{"compound": "ScInZr₂N₄", "space_group": "R3m", "system": "neutral In-on-Zr antisite (site 1 of 2), 32-atom supercell", "method": "DFT-r2SCAN", "mean outward displacement of first-shell atoms from the defect site [angstrom]": -0.003, "maximum host-atom displacement [angstrom]": 0.037}